Calculated properties

Within DFT (r2SCAN), ScIr₂Ga (Fm3̄m) is found to have a heat of formation of -0.88 eV/atom.